DFT results

crystal & case & method & remark & result \\
\hline
the 180° domain wall on (100) in polar orthorhombic (Pca21) ZrO2 & with the tetragonal pattern reversed and the polar layers shifted by half a cell & HSE06 on r2SCAN+rVV10 geometries & not checked against measurements & σ_DW 763.7 mJ/m²; E_m of the whole wall for one step, with O retained in its cation tetrahedron 233.6 mJ/m² \\
the 180° domain wall on (100) in polar orthorhombic (Pca21) HfO2 & with the tetragonal pattern reversed and the polar layers in register, strained across the polar axis by 0% along a and -1.5% along b & HSE06 on r2SCAN+rVV10 geometries & not checked against measurements & σ_DW 278.6 mJ/m²; E_b for moving the whole wall by one step via oxygen crossing the cation plane 37.8 mJ/m² \\